| crystal | symmetry | functional | As–O nearest-neighbor distance [angstrom] |
|---|---|---|---|
| As6 O13 | #11 | r²SCAN | 1.74 |